Within HSE06, RhNb (space group P21/m, no. 11) (remark: doubtful: it includes the strain energy of another functional's geometry) is found to have a formation energy per atom of -0.57 eV atom⁻¹.

Within SOGGA, Al5Ni2Pt2Rh (space group P4/mmm, no. 123) (remark: doubtful: it includes the strain energy of another functional's geometry) is found to have a formation energy per atom of -0.85 eV atom⁻¹.

Within HSE06, Sn2PdAg3Zr2 (space group Pn-3m, no. 224) is found to have a formation energy per atom of -0.26 eV atom⁻¹.

NbTi3S8 (space group P-3m1, no. 164) was studied in optPBE-vdW, where its formation energy per atom equals -1.41 eV atom⁻¹.

Within PBEsol, AgCu3Ni2Sn2 (space group R-3m) is found to have a formation energy per atom of -0.05 eV atom⁻¹.

Within r²SCAN, Zn3Mg2SSe4 (space group Cm, no. 8) is found to have a formation energy per atom of -1.12 eV atom⁻¹.

Within PET-OMat-S (machine-learned potential), Ir4WV3 (space group Imm2, no. 44) is found to have a formation energy per atom of -0.42 eV atom⁻¹.

AuMgSb (space group F-43m, no. 216) was studied in r²SCAN, where its formation energy per atom equals -0.48 eV atom⁻¹.

Within PET-OMat-S (machine-learned potential), Co2Fe3Mn (space group Cmmm, no. 65) is found to have a formation energy per atom of -0.02 eV atom⁻¹.

AlGa2Ir3 (space group P4/mmm, no. 123) was studied in PBEsol, where its formation energy per atom equals -0.57 eV atom⁻¹.

Ba2As (space group I4/mmm, no. 139) was studied in HSE06 (remark: doubtful: it includes the strain energy of another functional's geometry), where its formation energy per atom equals -0.95 eV atom⁻¹.

Within r2SCAN+D3(BJ), a sheet of HfPtSe3Te (space group Cm) (1 layer) is found to have a formation energy per atom of -0.74 eV atom⁻¹.

Within MS0, TaV3Pt4 (space group Fmm2) (remark: doubtful: it includes the strain energy of another functional's geometry) is found to have a formation energy per atom of -0.71 eV atom⁻¹.

Ni2PtCoSi5 (space group P3m1, no. 156) was studied in MACE-MPA-0 (machine-learned potential), where its formation energy per atom equals -0.40 eV atom⁻¹.

Within PET-MAD-S 1.6 (machine-learned potential), CdNaK2F6 (space group I4/m, no. 87) is found to have a formation energy per atom of -2.58 eV atom⁻¹.

Within MS2, Pb4Ir3CoNb4 (space group P-43m, no. 215) is found to have a formation energy per atom of -0.13 eV atom⁻¹.